According to r²SCAN+rVV10, tetragonal (P42/nmc) HfO2:Ta,N with Ta at a cation-site fraction of 3.12% and N at an anion-site fraction of 1.56% (stress-free, one quasi-random Hf31TaO63N cell) (remark: not checked against measurements; the tetragonal cell is distorted, and is tetragonal only on average; the atoms moved further after the cell was relaxed, which leaves some stress) has a minimum pseudocubic lattice parameter of 5.050 Å, an intermediate pseudocubic lattice constant of 5.066 Å and a longest edge of the pseudocubic cell of 5.192 Å. At the LAK with a full core hole on r²SCAN geometries level, an O atom (neighbours Zn at 1.99 Å (which has 5 O), In at 2.16 Å (5 O), In at 2.18 Å (6 O), In at 2.28 Å (5 O)) in amorphous indium gallium zinc oxide with an atomic ratio of In:Ga:Zn = 5:1:3 (defect-free, quenched sample 3, 1 eV broadening, energy scale calibrated to ZnO's measured peak) (remark: not checked against measurements; a learned potential made the glass) shows an O K-edge XANES peak height (absolute cross section, peak 1 of 3) of 0.94 Mb, a peak absorption cross section at the oxygen K edge (2nd peak out of 3) of 0.70 Mb and a photoabsorption cross-section σ at the 3rd of 3 O K-edge peaks of 0.73 Mb.